DFT results

YNi2In (P63/mmc), neutral Ni-on-In antisite defect (Ni_{In}), 32-atom simulation cell by PBEsol+DMFT → largest lasting magnetic moment of any d shell in the paramagnetic regime 0.174 Bohr magnetons, max. instantaneous d moment 1.032 Bohr magnetons
MgCu2SnTe4 (P-42m) by HSE06 hybrid DFT → K0 45 GPa
KHBr2(100) slab (I4/mcm), thickness t = 10.9 Å by SCAN (remark: doubtful: it includes the strain energy of another functional's geometry) → surface formation energy 0.1 J/m2
Rb2CdF2Cl2(100) slab (I4/mmm), thickness t = 9.1 Å by r2SCAN+D3(BJ)-ATM → surface formation energy 0.4 J/m2
Li2BaSrBi2 (P-3m1) by PET-OMat-S (machine-learned potential) → V/N 32 Å3/atom
α-lead dioxide(010) slab (Pbcn), thickness t = 11.9 Å by HSE12s → CBM depth below vacuum 7.4 eV
Bi3SeS3 (P21/m), As substituting for Se, 1 in 4 by HSE06 hybrid DFT → N(E) within ~0.4 eV of EF 0.238 states/eV per atom
Pt3GeBi5 (P31m), (10-10) surface, 22.7 Å film by HSE06 hybrid DFT → calculated band gap 0.0 eV
ordered Sc0.625In0.375N (P2/m), neutral In-site vacancy (V_{In}) (site 2 of 2), relative to the pure elements, supercell of 32 atoms by r2SCAN+D3(BJ)-ATM → defect formation energy 5.6 eV
Ti2Ru6B (Fm-3m) by PET-MAD-S 1.6 (machine-learned potential) → V/N 14 Å3/atom
Fe2Co5Si (Pbam) by HSE06 hybrid DFT (remark: doubtful: it includes the strain energy of another functional's geometry) → E_f -0.3 eV atom⁻¹
Zr2ZnN(11-20) slab (R-3m), thickness t = 6.5 Å by vdW-DF-cx (remark: doubtful: it includes the strain energy of another functional's geometry) → surface formation energy 2.3 J/m2